| compound | case | functional | remark | IR intensity per cell summed over both in-plane directions [km/mol] |
|---|---|---|---|---|
| α-cristobalite SiO2(101) with a single-silanol density of 4.9 nm⁻² | band of the torsion of OH bonded to Si (one mode per cell) at the reacting site before the step O-HfCl3* + tBuOH → O-HfCl2(OtBu)* + HCl (earlier: HfCl4 binds at O-H and loses Cl as HCl), 1.6 nm² supercell | PBEsol | not checked against measurements; rough, from few k-points | 110 |